{"compound": "clean Ru(0001) surface", "system": "surface Ru atom (bonded to 9 Ru, and to N of the adsorbate; 0.1 Å above the adsorbate-free surface's top heavy atom) beside reacted SiH2(NMe2)2 (split into C4H13N2Si (on Ru) and H (on Ru)), coverage 0.99 × 10¹⁴ cm⁻²", "method": "r2SCAN on r2SCAN+rVV10 geometries", "remark": "other products may be lower", "Bader charge of Ru (ground state) [e]": 0.11, "Bader charge of Ru (with the core hole, counting its charge) [e]": -0.17}